## cuprite (cuprous oxide), chlorine-hydrogen pair (Cl(O)–H(i)), charge state -2, C1 symmetry
HSE06 at r2SCAN's lattice results
remark: the structure may be metastable in r2SCAN
smallest bond length r(H–Cu) at the defect centre: 1.547 Å